The Ga(i)-Ca(Ga) complex in β-Ga2O3 (global-minimum configuration found for each charge state) was studied in hybrid DFT (HSE06) (remark: not checked against measurements), where its algebraically smallest eigenvalue of Pij, the elastic dipole tensor, in the 0 charge state (positive if the crystal expands) equals 30.6 eV, its median of the three elastic dipole tensor eigenvalues for the defect with charge 0 (positive when the crystal tends to expand) equals 36.6 eV and its largest principal value of the elastic dipole tensor in charge state 0 (positive for lattice expansion) equals 41.4 eV. Within DD-r²SCAN, the B(Si)-Al(Si) complex in 3C-SiC (F-43m, no. 216) (global-minimum configuration found for each charge state) (remark: not checked against measurements) is found to have a minimum principal component of the elastic dipole tensor, charge state -1, Fermi level at the valence band maximum (positive for expansion) of -6.4 eV, a P2 (principal elastic dipole components ordered P1 ≤ P2 ≤ P3, positive = expansive), q = -1, EF = E_VBM of -2.6 eV and a P_max(q = -1, EF = E_VBM), largest eigenvalue of the elastic dipole tensor (positive = expansion) of -1.5 eV. The Y(Zr)-Y(Zr) complex in ordered Hf0.5Zr0.5O2 (Pc, no. 7) (atomically ordered alloy, global-minimum geometry for each charge state q) was studied in hybrid DFT (HSE06) (remark: not checked against measurements), where its algebraically smallest eigenvalue of Pij, the elastic dipole tensor, in the 0 charge state (positive if the crystal expands) equals 11.2 eV, its median of the three elastic dipole tensor eigenvalues for the defect with charge 0 (positive when the crystal tends to expand) equals 27.1 eV and its largest principal value of the elastic dipole tensor in charge state 0 (positive for lattice expansion) equals 31.3 eV. Within DFT (r2SCAN), the Zr(Al)-S(N) complex in wurtzite AlN (global-minimum configuration found for each charge state) (remark: not checked against measurements) is found to have an algebraically smallest eigenvalue of Pij, the elastic dipole tensor, in the 0 charge state (positive if the crystal expands) of 26.5 eV, a median of the three elastic dipole tensor eigenvalues for the defect with charge 0 (positive when the crystal tends to expand) of 31.1 eV and a largest principal value of the elastic dipole tensor in charge state 0 (positive for lattice expansion) of 31.1 eV.